DFT results

Calculations on an In atom (bonded to 6 O; to 7 O without the defect; 2.51 Å from the defect) at an O vacancy (charge +2; the missing O was bonded to 4 In; nearest metals In at 1.8 Å, In at 2.3 Å, In at 2.5 Å, In at 2.8 Å and Ga at 3.5 Å) in amorphous indium gallium oxide with an atomic In:Ga ratio of 2:1 with LAK on r2SCAN geometries (remark: such values missed their lab check, which had only other elements; a learned potential made the glass; includes a lasting rearrangement of the glass) yield a quadrupole coupling constant C_Q of ¹¹⁵In of 151 MHz.